First-principles data

r2SCAN meta-GGA run on FeCoNi₄S₈ (space group I-4m2, No. 119), bismuth replacing sulfur (Bi_{S}) (next to 1 Co and 3 Ni), 1 in 16 finished: a = 6.660 angstrom, c-axis length = 9.428 angstrom, mean dopant-site bond length (CN = 4) = 2.552 angstrom, volumetric strain based on volume per atom = 3.026 %
r2SCAN meta-GGA run on LaIr₃Pt₂ (space group P6/mmm, No. 191), barium replacing lanthanum (Ba_{La}), 1 in 6 finished: a = 5.384 angstrom, c-axis length = 4.342 angstrom, mean dopant-site bond length (CN = 18) = 3.373 angstrom, volumetric strain based on volume per atom = 0.602 %
r2SCAN meta-GGA run on CsAuH3 (space group I4/mmm), Rb substituting for Cs, 1 in 6 finished: a = 6.366 angstrom, c-axis length = 9.037 angstrom, mean dopant-site bond length (CN = 12) = 3.201 angstrom, volumetric strain based on volume per atom = -2.062 %
r2SCAN+D3(BJ) run on ordered WS₁.₅Se₀.₅ (space group P2₁/m, No. 11) finished: a = 5.539 angstrom, cell length b = 3.201 angstrom, c-axis length = 12.63 angstrom, mass density = 8.053 g cm⁻³, nearest-neighbor distance averaged over all atoms = 2.424 angstrom, lattice parameter β (conventional cell) = 90.45 deg
r2SCAN meta-GGA run on HgZn₃S₃Te (space group P3m1, No. 156) finished: a = 4.027 angstrom, c-axis length = 13.28 angstrom
r2SCAN+rVV10 run on Bi₄Se₄TeS (space group C2/m, No. 12) finished: a = 19.86 angstrom, cell length b = 4.170 angstrom, c-axis length = 7.208 angstrom, mass density = 7.354 g cm⁻³, nearest-neighbor distance averaged over all atoms = 2.900 angstrom, lattice parameter β (conventional cell) = 97.09 deg
r2SCAN meta-GGA run on Hf2ZrNi2Si3 (space group C2/m), Pd substituting for Ni (site 1 of 2), 1 in 12 finished: a = 9.878 angstrom, cell length b = 3.845 angstrom, c-axis length = 12.92 angstrom, mean dopant-site bond length (CN = 4) = 2.416 angstrom, volumetric strain based on volume per atom = 0.761 %
r2SCAN meta-GGA run on SrCa₂Zn₂ (space group C2/m, No. 12), lanthanum replacing strontium (La_{Sr}), 1 in 5 finished: a = 4.434 angstrom, cell length b = 16.20 angstrom, c-axis length = 4.346 angstrom, mean dopant-site bond length (CN = 2) = 3.264 angstrom, volumetric strain based on volume per atom = -1.909 %
DFT (PBEsol) run on CoNi₈ (space group I4/mmm, No. 139), silver replacing nickel (Ag_{Ni}) (next to 1 Co and 11 Ni), 1 in 24 finished: a = 7.402 angstrom, c-axis length = 3.489 angstrom, mean dopant-site bond length (CN = 12) = 2.521 angstrom, volumetric strain based on volume per atom = 2.299 %
r2SCAN meta-GGA run on beta-LiFePO₄ finished: a = 5.601 angstrom, cell length b = 8.215 angstrom, c-axis length = 6.127 angstrom
r2SCAN meta-GGA run on Rh₅PdSe₈ (space group I-4m2, No. 119) finished: a = 7.323 angstrom, c-axis length = 10.36 angstrom
DFT (PBEsol) run on Li₂ScMnSe₄ (space group P2/m, No. 10), sulfur replacing selenium (S_{Se}) (next to 3 Li, 2 Mn and 1 Sc), 1 in 16 finished: a = 6.415 angstrom, cell length b = 3.733 angstrom, c-axis length = 6.617 angstrom, mean dopant-site bond length (CN = 6) = 2.559 angstrom, volumetric strain based on volume per atom = -0.801 %
r2SCAN meta-GGA run on Ca3AuSn3Ge2 (space group P-62m) finished: a = 7.584 angstrom, c-axis length = 4.458 angstrom, mass density = 6.122 g cm⁻³, nearest-neighbor distance averaged over all atoms = 2.949 angstrom, minimum distance between any two atoms = 2.877 angstrom
DFT (PBEsol) run on Ni₃Cu₂Ga (space group P-3m1, No. 164), iron replacing copper (Fe_{Cu}), 1 in 12 finished: a = 3.973 angstrom, c-axis length = 4.875 angstrom, mean dopant-site bond length (CN = 14) = 2.586 angstrom, volumetric strain based on volume per atom = 0.191 %
r2SCAN meta-GGA run on ZrTaC₂ (space group P3m1, No. 156), scandium replacing tantalum (Sc_{Ta}) (site 2 of 3), 1 in 9 finished: a = 3.240 angstrom, c-axis length = 15.92 angstrom, mean dopant-site bond length (CN = 6) = 2.299 angstrom, volumetric strain based on volume per atom = 0.538 %
r2SCAN meta-GGA run on Pb4O7Br (space group Imm2), close pair finished: a = 6.984 angstrom, cell length b = 14.52 angstrom, c-axis length = 7.847 angstrom, d_min(Br–Br) = 2.825 angstrom
r2SCAN meta-GGA run on CrMn₂Si (space group Fm-3m, No. 225), cadmium replacing manganese (Cd_{Mn}), 1 in 16 finished: a = 5.599 angstrom, mean dopant-site bond length (CN = 8) = 2.556 angstrom, volumetric strain based on volume per atom = 2.747 %
r2SCAN meta-GGA run on MgAu₇Al₂ (space group I4/mmm, No. 139) finished: a = 4.286 angstrom, c-axis length = 19.55 angstrom, mass density = 13.47 g cm⁻³, nearest-neighbor distance averaged over all atoms = 2.654 angstrom, minimum distance between any two atoms = 2.589 angstrom
r2SCAN+rVV10 run on hexagonal GeSe, tin replacing germanium (Sn_{Ge}) (site 1 of 2), 1 in 16 finished: a = 3.770 angstrom, c-axis length = 15.64 angstrom, mean dopant-site bond length (CN = 3) = 2.680 angstrom, volumetric strain based on volume per atom = 1.370 %
r2SCAN meta-GGA run on Pt₆ZnSb (space group P4/mmm, No. 123), palladium replacing platinum (Pd_{Pt}) (next to 8 Pt, 2 Sb and 2 Zn), 1 in 24 finished: a = 3.964 angstrom, c-axis length = 7.956 angstrom, mean dopant-site bond length (CN = 12) = 2.803 angstrom, volumetric strain based on volume per atom = -0.092 %
r2SCAN meta-GGA run on BaRh4O8 (space group R-3m), P substituting for O (site 1 of 2), 1 in 16 finished: a = 6.114 angstrom, c-axis length = 18.41 angstrom, mean dopant-site bond length (CN = 3) = 2.311 angstrom, volumetric strain based on volume per atom = 0.112 %
r2SCAN meta-GGA run on Ti₂GaN (space group P6₃/mmc, No. 194), tungsten replacing titanium (W_{Ti}), 1 in 16 finished: a = 2.990 angstrom, c-axis length = 13.29 angstrom, mean dopant-site bond length (CN = 3) = 2.136 angstrom, volumetric strain based on volume per atom = -0.293 %
r2SCAN meta-GGA run on Ti₂AlN (space group P6₃/mmc, No. 194), phosphorus replacing nitrogen (P_{N}), 1 in 8 finished: a = 3.026 angstrom, c-axis length = 13.67 angstrom, mean dopant-site bond length (CN = 6) = 2.252 angstrom, volumetric strain based on volume per atom = 3.608 %
r2SCAN meta-GGA run on Sc₃Pt₂ (space group P-3m1, No. 164) finished: a = 4.571 angstrom, c-axis length = 5.629 angstrom, mass density = 8.559 g cm⁻³, nearest-neighbor distance averaged over all atoms = 2.773 angstrom, minimum distance between any two atoms = 2.765 angstrom
r2SCAN meta-GGA run on Ti₃V₂CN₄ (space group I4mm, No. 107) finished: a = 2.951 angstrom, c-axis length = 21.18 angstrom
r2SCAN meta-GGA run on Cs2MnZnF6 (space group Fm-3m) finished: a = 8.535 angstrom
r2SCAN+D3(BJ) run on ordered GaSe₀.₆₂₅S₀.₃₇₅ (space group P3m1, No. 156), silicon replacing gallium (Si_{Ga}) (site 3 of 8), 12.5% Si finished: a = 3.675 angstrom, mean dopant-site bond length (CN = 4) = 2.392 angstrom, volumetric strain based on volume per atom = -1.160 %
r2SCAN meta-GGA run on Ga₄GeSb₂Se (space group I-42m, No. 121), bismuth replacing antimony (Bi_{Sb}), 1 in 10 finished: a = 5.956 angstrom, c-axis length = 11.93 angstrom, mean dopant-site bond length (CN = 4) = 2.685 angstrom, volumetric strain based on volume per atom = 0.525 %
DFT (PBEsol) run on BaSi₂ (space group P4₃32, No. 212), thallium replacing silicon (Tl_{Si}), 1 in 32 finished: a = 6.691 angstrom, mean dopant-site bond length (CN = 3) = 2.662 angstrom, volumetric strain based on volume per atom = 1.450 %
r2SCAN meta-GGA run on Ba₂ZnO₃ (space group C2/c, No. 15), rubidium replacing barium (Rb_{Ba}) (site 1 of 2), 1 in 8 finished: a = 5.770 angstrom, cell length b = 11.46 angstrom, c-axis length = 12.71 angstrom, mean dopant-site bond length (CN = 6) = 2.918 angstrom, volumetric strain based on volume per atom = 0.411 %
r2SCAN meta-GGA run on In₄Al₃As₄Sb₃ (space group Imm2, No. 44) finished: a = 4.325 angstrom, cell length b = 4.340 angstrom, c-axis length = 42.87 angstrom
r2SCAN+D3(BJ) run on GaS (space group R-3m, No. 166), vanadium replacing gallium, 1 in 14 finished: a = 3.597 angstrom, c-axis length = 23.19 angstrom, mean dopant-site bond length (CN = 4) = 2.369 angstrom, volumetric strain based on volume per atom = 0.355 %